First-principles data

r²SCAN predicts that the recoil ejection of O from the surface of initially clean TiN(100) with 16.8 O atoms added per nm² (O atom 3.24 Å below the topmost atom, with 2 O-Ti bonds to the surface, recoil along the outward surface normal, 0.71 nm² cell, 0 K) has a mean O–Ti anchoring bond length, pre-kick of 1.85 Å, a q$_{Bader}$ of the kicked O (before the kick) of -1.09 e and a mean Bader charge on the bonded Ti neighbors before the kick of 2.10 e.